Computed values

Task: estimate the DFT-PBEsol result for the (10-10) surface plane of CV2 in P-3m1, No. 164 (7.5 Å thick).
Answer: average nearest-neighbor distance ⟨dNN⟩ 1.980 Å, film thickness t from the outermost nuclear positions 6.063 Å and minimum interatomic distance 1.942 Å

Q: What does DFT (LDA) give for a thin (100)-oriented layer of NiPt (slab thickness ca. 9 Å, Miller indices {111} in the underlying cubic lattice, Pd substitution at the outermost Pt positions)?
A: The electronic DOS in a window of about ±0.2 eV centered on the Fermi energy is 1.776 states/eV per atom, the spin polarization around the Fermi energy is -59.90 % and the maximum local spin moment is 0.803 μ_B.

Task: estimate the HSEsol result for a sheet of HfSnS2Se2 in Pm (2 layers) (remark: doubtful: so small a gap may close between the k-points).
Answer: computed VBM–CBM gap 0.0 eV

Q: What does DFT-PBE give for ordered Sc0.8Al0.2N in C2/m, No. 12?
A: The volume is 11 Å^3/atom.

Q: What does PET-MAD-S 1.6 (machine-learned potential) give for Li7Mg in Im-3m?
A: The enthalpy of mixing ΔH_mix with respect to pure Im-3m lithium and Im-3m magnesium is -10.99 meV per atom and the νH is 0.328.

Q: What does DFT-PBEsol give for the (110) surface plane of sphalerite-type cadmium selenide (11.0 Å thick)?
A: The E_vac − E_CBM is 4.6 eV.
Measurements on CdSe (P63mc) find an electron affinity of 4.95 eV (approximate value).

Task: estimate the HSE06@PBE result for a freestanding sheet of Cl4PdPt in Pc, No. 7 (layer count 2).
Answer: E_vac − E_CBM 4.9 eV

Q: What does DFT-PBE give for ordered Sn0.125Ge0.875 in Amm2, No. 38?
A: The electronic DOS in a window of about ±0.4 eV centered on the Fermi energy is 0.079 states/eV per atom.

Task: estimate the PBE+D3(BJ) result for a neutral Te-on-Se antisite (next to 1 Bi and 2 Sb) in Bi2Sb2Se3Te3 in P1 (30-atom cell, from the pure elements).
Answer: energy of formation 0.3 eV

Task: estimate the DFT (LDA) result for the (110) surface plane of MnZn in Pm-3m, No. 221 (6.2 Å thick) (remark: doubtful: it includes the strain energy of another functional's geometry).
Answer: surface energy per unit area 2.2 J m⁻²

Q: What does RPBE give for the (010) surface plane of RhSi (rhodium silicide) in P2_1/c, No. 14 (4.6 Å thick)?
A: The electron work function is 4.8 eV.

Task: estimate the MACE-MPA-0 (machine-learned potential) result for O substituting for Cl in Cs2TiCl6 in Fm-3m (1 in 24).
Answer: substitution energy -0.2 eV